Compound	Case	Method	Remark	Mean Born effective charge of Ti along a [e]	Mean Born effective charge of Ti along b [e]	Mean Born effective charge of Ti along c [e]	Mean Born effective charge of Nb along a [e]	Mean Born effective charge of Nb along b [e]	Mean Born effective charge of Nb along c [e]
perovskite SrTiO3 with 2 Na for Sr and 2 Nb for Ti in 8 formula units	one quasi-random cell, stress-free, space group P1, pseudocubic axes a ≤ b ≤ c	PBEsol on r2SCAN+rVV10 geometries	not checked against measurements; functionals give different space groups	7.06	6.60	6.94	8.17	8.06	8.15